DFT results

aqueous cleavage of the Si-O bond of SiF3-OAl(OH)3⁻ (a cluster model of a silicate of Al) by F⁻, 3 additional explicit water molecules, 1 M etchant, associative mechanism
functional: LC-ωPBE-D3(BJ)/SMD//B3LYP-D4
remark: this method missed its lab check; continuum solvation is poor at so high a charge; includes the metal's uptake of water; the metal may hold too few waters; forms with a further bridge, which can be much lower, were left out
fourth transition-state free energy with respect to infinitely separated reactants (silicon–oxygen bond cleavage, 25 °C): 49.0 kJ/mol
ΔG(separated reactants → product complex) at 25 °C: 21.5 kJ/mol

the aqueous cleavage of the Si-As bond of SiH2(OH)-AsH2 (a cluster model of arsenic-doped silicon) by HF with H3O⁺, 3 further explicit waters, etchant at 1 mol/L, its parts already together, associative path
functional: ωB97M-V/C-PCM//B3LYP-D4
remark: this method missed its lab check
fourth transition-state free energy with respect to infinitely separated reactants (silicon–arsenic bond cleavage, 25 °C): 46.9 kJ/mol
ΔG(separated reactants → product complex) at 25 °C: -61.5 kJ/mol